Computed values

- Cmc2<sub>1</sub> Ca<sub>3</sub>Ti<sub>2</sub>O<sub>7</sub>(100) on top of F-43m AlAs(110): r2SCAN+rVV10 with HSE06 band edges valence offset (film less substrate) -3.46 eV, conduction offset (film less substrate) -1.41 eV